First-principles data

| formula | space group | system | functional | remark | result |
|---|---|---|---|---|---|
| rutile TiO2 with 2 Y for Ti and 1 O vacancy in 16 formula units | - | lowest arrangement found, stress-free, space group P1, the ideal rutile cell's axes a ≤ b | PBEsol | the same calculation in r2SCAN+rVV10 missed its lab check; the rutile cell is partly reconstructed; the rutile cell can't hold a distortion that may lower it; the cell is polar, so this may be a frozen ferroelectric's response; undoped rutile TiO2 comes out much too soft | soft phonon frequency for polarization along a 223 cm^-1; soft-mode frequency along the b axis 75 cm^-1; soft-mode frequency (E ∥ c) 61 cm^-1; a-axis soft-mode contribution normalized to the a-axis ionic dielectric constant 0.11; soft-mode dielectric strength normalised to the sum over all polar phonons (E ∥ b) 0.14; Δε_soft/ε_ion along c 0.39 |
| gas-phase reaction Li(tfac) → Li + tfac | - | tfac: trifluoroacetylacetonato | PBE0-D3(BJ) | not checked against measurements | bond dissociation enthalpy at 298 K 488.0 kJ mol⁻¹; entropy of reaction, ΔS_rxn (T = 298 K, P = 1 bar) 136 J/(mol K) |
| one H2 molecule on free-standing graphene with a Stone-Wales defect | - | - | r2SCAN+rVV10 | r2SCAN+rVV10 missed its lab check on the few such cases measured | energy of physisorption (negative if energetically favourable) -0.039 eV |
| α-cristobalite SiO2 (101) with silanol number α_OH = 4.9 nm⁻² (single silanols) | - | C atom (in C5H13OSi; bonded to 3 H and Si; one of 2 alike) of the adsorbed product of the step O-SiMe2(NMe2)* + iPrOH → O-SiMe2(OiPr)* + HNMe2 (earlier: SiMe2(NMe2)2 binds at O-H and loses NMe2 as HNMe2), coverage 0.61 per nm² | HSE06 ΔSCF on r2SCAN+rVV10 geometries | its lab check passed, but had no case like this; the product may have lower forms | C 1s binding energy (referenced to the vacuum level of the adsorbate-free surface, calibrated to one measured line) 290.15 eV |
| Au | Fm-3m | in shear on (001) along [110], other stresses relaxed | r2SCAN | - | d(Au–Au) (most elongated Au–Au bond, shear strain γ = 0%) 2.917 Å; d(Au–Au) (most elongated Au–Au bond, shear strain γ = 1.4%) 2.932 Å; d(Au–Au) (most elongated Au–Au bond, shear strain γ = 3.5%) 2.957 Å; d(Au–Au) (most elongated Au–Au bond, shear strain γ = 7%) 3.007 Å |
| 2H-WSe2 (P63/mmc) with Ta on 3.12% of the W sites (5.0×10²⁰ cm⁻³) | - | bulk layered crystal, periodic array of neutral dopants, at the undoped r2SCAN+rVV10 lattice, no spin-orbit coupling | r2SCAN on r2SCAN+rVV10 geometries | not checked against measurements | rms hole–impurity matrix element times supercell volume at momentum transfer 0.95 Å⁻¹, 0.27 eV from the band edge 44 eV Å³ |
| a free-standing (100) film of 6 cation layers cut from polar orthorhombic (Pca21) ZrO2 | - | polar axis c, with 4 H2O taken up on each face per 26 Å² cell | r2SCAN+rVV10 | not checked against measurements; some molecules are loosely bound and turn easily; sensitive to the arrangement of H | mean cation–O bond length for 3-coordinate O on the lower-vacuum-level side 2.14 Å; average QTAIM atomic charge of O coordinated to 3 cations at the surface with the lower vacuum level -1.34 e; mean bond length of OH with 1 nearest-neighbour cation at the face of lower vacuum energy 2.16 Å; mean QTAIM charge of OH bonded to 1 cation at the surface with the lower vacuum energy level -0.71 e; average bond length of 2-fold cation-coordinated OH at the termination with the lower vacuum level 2.15 Å; mean net charge per OH from Bader analysis (bound to 2 cations, lower-vacuum-level face) -0.68 e |
| β-Si3N4 (0001) with surface densities of 6.0 nm⁻² for NH2 and 6.0 nm⁻² for NH | - | Al atom (bonded to 3 C, and to N of the surface) of intact adsorbed AlEt3, coverage 0.67 per nm² | r2SCAN on r2SCAN+rVV10 geometries | - | ground-state Bader charge of Al 2.29 e; QTAIM charge of Al in the presence of the core hole, including the hole's charge 2.35 e; core-hole-induced increase in the adsorbate's Bader electron count (overestimates CT) 0.17 |
| thermal atomic layer deposition of rhodium from [Rh(C2H4)2(acac)] and H2O on the Rh(211) surface | - | doses: 10 Pa for 2 s then 100 Pa for 10 s, with 5 s purges, acac: acetylacetonate | a mean-field microkinetic model on optB88-vdW//rev-vdW-DF2 (worse than guessing on published processes) | this model missed its lab check; every site acts as a step edge in the model; the model has no sink for the precursor's carbon, so any that stays limits growth; saturation is unsure, as dense layers rebuild the surface; no growth of Rh, with solid C favoured; that may be false, as this functional puts deposition too far uphill; not yet steady | net growth per cycle (GPC) of Rh at 100 °C 0.044 atoms/nm² |
| gas-phase bond fission of LuH2 yielding LuH + H | - | - | r2SCAN-D4//ωB97X-D3(BJ) | not checked against measurements | bond dissociation energy at 0 K 2.59 eV |
| anatase TiO2(001) ALD starting surface with 4.7 terminal hydroxyls (OH) per nm² | - | reaction OH* + EtSH → SEt* + H2O (surface group's replacement), 1.28 nm² cell | transition-state theory on rev-vdW-DF2//r2SCAN+rVV10 | not checked against measurements; the barrier may be largely the molecule's release from another site; the products lie above the transition state | log10 of the rate coefficient in s⁻¹ for crossing the barrier out of the adsorbed state at 300 °C 6.2; log10 of the rate coefficient in s⁻¹ for crossing the barrier out of the adsorbed state at 400 °C 7.2 |
| amorphous In-Zn oxide (In:Zn = 1:5) | - | In atom (neighbours O at 2.16, 2.16, 2.19, 2.22, 2.24 and 2.31 Å; nearest metal Zn at 3.06 Å; 3.88 Å from the defect) at interstitial H (charge 0; as H on metal; nearest metals Zn at 1.7 Å, Zn at 1.7 Å, In at 2.8 Å, Zn at 3.0 Å and In at 3.0 Å) | r2SCAN | a learned potential made the glass; the structure isn't a minimum in HSE06; this form is never the stable one in HSE06 | local s spin magnetization inside the PAW sphere -0.002 electrons; l = 1 projected spin population in the atom's PAW augmentation sphere -0.002 electrons; local d spin magnetization in the PAW sphere 0.000 electrons |
| amorphous In-Ga-O with In:Ga = 1:2 | - | Ga atom (neighbours O at 1.86, 1.87, 1.88, 1.94 and 2.35 Å; nearest metal Ga at 3.10 Å; 2.8 Å from the defect) at interstitial H (charge 0; as H on metal; nearest metals Ga at 2.0 Å, Ga at 2.7 Å, Ga at 2.8 Å, Ga at 3.0 Å and Ga at 3.1 Å) | HSE06 on r2SCAN geometries | a learned potential made the glass; this method's Ga and In couplings were 30 to 70% too small in two measured radicals; the isotropic part lacks core polarization; this form is never the stable one in HSE06 | isotropic hyperfine parameter for ⁶⁹Ga -17.0 MHz; smallest-magnitude principal value of the ⁶⁹Ga hyperfine tensor -15.8 MHz; intermediate-magnitude principal component of the gallium-69 hyperfine interaction -17.5 MHz; ⁶⁹Ga hyperfine principal value (largest in magnitude) -17.5 MHz |
| bare Co(0001) | - | surface Co atom (bonded to 2 H and 9 Co; 0.1 Å above the adsorbate-free surface's top heavy atom) beside reacted AsH3 (split into As (on Co) and 3 × H (on Co)), coverage 1.19 per nm² | r2SCAN+rVV10 | other products may be lower | Co-H bond length (min) 1.71 Å; longest Co–H bond length 1.73 Å; shortest Co–Co bond length 2.43 Å; d_max(Co–Co) 2.49 Å |
| the reaction SiHCl3* → SiCl3* + H* on Si-terminated CoSi2(111) precovered with 9.0 Cl per nm² | - | 1.12 nm² cell | rev-vdW-DF2 | this method missed its lab check on clean surfaces' barriers; the barrier may be too high, as the path starts above the reactants' lowest state; the surface itself rearranges; the layer rearranges into a higher form than its reference, and a lower one may exist; may include a further rebuilding of the surface | energy of the activated complex relative to the reactant in the gas phase 2.37 eV; change in transition-state energy from the clean surface, with both energies relative to the gas 2.15 eV |
| gas-phase reaction Se(OiPr)2 + H2O → Se(OH)(OiPr) + iPrOH | - | - | PBE0-D3(BJ) | not checked against measurements | molar enthalpy of reaction, Δ_rH_m, at 298 K 15.7 kJ mol⁻¹; entropy of reaction, ΔS_rxn (T = 298 K, P = 1 bar) 42 J/(mol K) |